Task: estimate the rev-vdW-DF2 result for the reaction Hf(CH3O)(MeCp)(CH3)* → Hf(CH3O)(CH3)* + (MeCp)* on Hf/N-terminated HfN(100).
Answer: Hf-C distance in the transition state (breaking bond) 2.85 Å, magnitude of the transition state's imaginary frequency (rigid slab) 24 cm-1, net Bader charge on the adsorbate in the transition state -0.81 e and zero-point correction to the forward barrier -0.05 eV